Computed values

crystal	space group	theory	result
KAg3ZrSe4	P-43m	GGA-PBEsol	wavenumber of the lowest-lying optical phonon at the Brillouin zone centre (negative if imaginary) 41.66 cm^-1; direction-averaged optical dielectric constant 5.580; direction-averaged n(0) 2.362; extraordinary minus ordinary refractive index 0.000
triclinic Na2AgTlBr3Cl3	P1, No. 1	GGA-PBEsol	heat of formation -1.07 eV atom⁻¹